Simulation summary

We ran DFT-PBEsol on rhombohedral CrLaS3 [R-3, no. 148] and found that its total magnetic moment per atom is 0.0 μ_B/atom.

When TiVSn2S8 [P-3m1] (-2.4% biaxial strain in the (0001) plane) is calculated with r²SCAN+D3(BJ), the total magnetic moment per atom is 0.1 μ_B/atom.

When cubic Cl6CrCs2In [Fm-3m, no. 225] is calculated with DFT-HSE06 (remark: not the ground state), the total magnetic moment per atom is 0.3 μ_B/atom.

When CsCl-type MnRh is calculated with DFT-PBEsol (remark: not the ground state), the total magnetic moment per atom is 0.0 μ_B/atom.

We ran DFT-HSE06 on VC [P-6m2] and found that its total magnetic moment per atom is 0.5 μ_B/atom.

When orthorhombic Cu2InSm2 [Cmmm, no. 65] (on the lattice of Sm2Ni2In) is calculated with DFT-PBEsol, the total magnetic moment per atom is 2.4 μ_B/atom.

We ran HSE06+D3(BJ) on trigonal Nb2S4Te2V [P3m1, no. 156] and found that its total magnetic moment per atom is 0.3 μ_B/atom.

We ran revTPSS on trigonal Ca2CuO8Si2Sr [P-3m1, no. 164] and found that its total magnetic moment per atom is 0.1 μ_B/atom.

When orthorhombic FeMnNiPt [Pmmm, no. 47] (at 3 GPa) is calculated with DFT-PBEsol, the total magnetic moment per atom is 0.0 μ_B/atom.

We ran DFT-HSE06 on monoclinic Mn3Pd5 [P2/m, no. 10] and found that its total magnetic moment per atom is 0.0 μ_B/atom.

When trigonal AgAu2CoIn [P3m1, no. 156] is calculated with DFT-r2SCAN, the total magnetic moment per atom is 0.3 μ_B/atom.

When orthorhombic CoCu3Ni [Imm2, no. 44] (+1.8% shear strain between [001] and [010]) is calculated with DFT-PBEsol, the total magnetic moment per atom is 0.4 μ_B/atom.